First-principles data

BaPdF4 (I4/mcm) / DFT (r2SCAN) / average on-site harmonic force constant for barium: 109 N/m / average on-site harmonic force constant for palladium: 370 N/m / average on-site harmonic force constant for fluorine: 106 N/m
AgRhSnS4 (Imma) / DFT (r2SCAN) / average on-site harmonic force constant for silver: 56 N/m / average on-site harmonic force constant for rhodium: 271 N/m / average on-site harmonic force constant for tin: 178 N/m / average on-site harmonic force constant for sulfur: 157 N/m